{"formula": "Si(110) surface covered with SiO2", "case": "Si dangling bond (backed by three Si, a centre of the Pb family) near the interface, d_int = 0.9 Å (in Si, from interface #2)", "xc": "DFT-HSE06", "remark": "one site in one model; shallow levels aren't counted", "stable charge with the Fermi level at the VBM of Si [e]": 1, "stable charge with the Fermi level at the CBM of Si [e]": 0.00}